DFT results

Within r²SCAN, LiHg3 (P63/mmc) is found to have a reflectance (555 nm) of 77 % and a reflectivity difference ΔR between polarisations at λ = 555 nm of 3 points.